Computed values

Q: What does PBEsol give for tetragonal Co1 Fe1 Ni1 [I4mm]?
A: The D(E) averaged from about 0.2 eV below to about 0.2 eV above EF is 1.145 states/eV per atom, the mean Fermi speed is 2.614 10⁵ m/s, the spin polarization around the Fermi energy is -65.32 % and the maximum site-projected spin moment is 2.465 Bohr magnetons.

Q: What does PBEsol give for rhombohedral Bi2 Fe1 O6 Ru1 [R3] (applied [1-100]–[0001] shear of +2.25%)?
A: The D(E) averaged from about 0.2 eV below to about 0.2 eV above EF is 0.693 states/eV per atom, the spin polarization around the Fermi energy is 14.82 %, the maximum site-projected spin moment is 3.593 Bohr magnetons, the total energy per atom referenced to zero strain is 0.872 meV per atom and the shear stress τ is 1.016 GPa.